Simulation summary

tetragonal Sr2Ag3Ga4Al (P-4m2, #115) was studied in r²SCAN, where its ⟨V_Bader⟩(Sr) equals 19.4 Å^3, its ⟨V_Bader⟩(Ag) equals 24.3 Å^3, its ⟨V_Bader⟩(Ga) equals 22.2 Å^3 and its ⟨V_Bader⟩(Al) equals 15.2 Å^3. GaMo4Te4Se4 (F-43m) was studied in r²SCAN, where its gallium electric field gradient (V_zz) equals 0.61 ×10²¹ V/m², its EFG asymmetry (Ga) equals 0.39, its magnitude of e²qQ/h at the Ga site equals 2.52 MHz, its highest nuclear quadrupole resonance frequency of gallium equals 1.29 MHz, its molybdenum electric field gradient (V_zz) equals -2.76 ×10²¹ V/m² and its EFG asymmetry (Mo) equals 0.53.